Calculated properties

According to r2SCAN, Y2Co3Al9 (Cmcm) has a formation enthalpy of -0.53 eV atom⁻¹.